With PET-OMat-S (machine-learned potential), we obtain for monoclinic SnCd₄S₃Se₂ [#12] a ΔE_f of -0.48 eV per atom. With r2SCAN meta-GGA, we obtain for tetragonal CaGdSeS [#99] (remark: not the ground state) a ΔE_f of -2.23 eV per atom. With DFT (PBEsol), we obtain for tetragonal CoPt₂Cu [#123] a B_0 of 239 GPa. Calculations on trigonal Mo₂CrTaN₄ [#164] with r2SCAN meta-GGA yield a volume of 9.7 A^3/atom.